Calculated properties

We ran LDA on MoS2 (No. 205) (at 2 GPa) (remark: doubtful: it includes the strain energy of another functional's geometry) and found that its enthalpy difference with respect to the octahedral 1T structure is 358.6 meV/atom.